HfSnPt₂Se₈ [P2/m], uniaxial [100] strain of +1.2%
functional: HSE06+D3(BJ)
calculated electronic band gap: 0.43 eV

ordered Ge₀.₅Si₂.₅N₄ [F4̄3m]
functional: DFT (PBEsol)
volume: 8.5 A^3/atom

PtAlSn [F4̄3m]
functional: HSE06 hybrid DFT
c44: 43.35 GPa
VRH Poisson's ratio: 0.365
vL (polycrystal): 4.362 km s⁻¹
transverse sound velocity vt of the polycrystalline aggregate: 2.011 km s⁻¹
Debye temperature from elastic constants: 250.8 K

ScLaNi4 [F-43m]
functional: r2SCAN meta-GGA
ΔHf: -0.33 eV atom⁻¹